Calculated properties

Formula	Symmetry	System	Functional	Remark	Result	experiment
BiSb3Se6	Cm	ultrathin sheet, number of layers: 1	r2SCAN+D3(BJ)	-	cleavage energy 0.32 J/m²	-
β-silicon nitride	P6_3/m	(0001) slab, 7.3 Å thick layer	PBE+D3	-	ionization energy 5.76 eV	-
Mg2CdZnO4	R3m	(11-20) slab, 7.8 Å thick layer	DFT-PBE	-	mean distance to the nearest neighbour 1.982 Å; distance between the film's outermost nuclei 8.368 Å; shortest distance between two atoms 1.786 Å	-
Cs2InBiCl6	Fm-3m	-	DFT-PBE	-	lattice constant a 11.48 Å; density 3.524 g/cm³; mean distance to the nearest neighbour 3.028 Å; mean distance from Cl to its 2 nearest neighbours 2.870 Å	-
Ga6BiPO14	R3m	-	SevenNet-0 (machine-learned potential)	-	formation energy -1.67 eV per atom	-
Ge5SnSiC5	Pm	-	PET-OMat-S (machine-learned potential)	-	volume 14.4 Å³ per atom	-
ScVNO	R3m	(11-20) slab, 4.5 Å thick layer	DFT-PBE	doubtful: it includes the strain energy of another functional's geometry	surface energy 2.04 J/m²	-
alpha-germanium telluride	-	(11-20) slab, 6.3 Å thick layer	DFT-HSE06	-	computed band gap 1.00 eV	bulk GeTe (R3m): optical gap 0.5 eV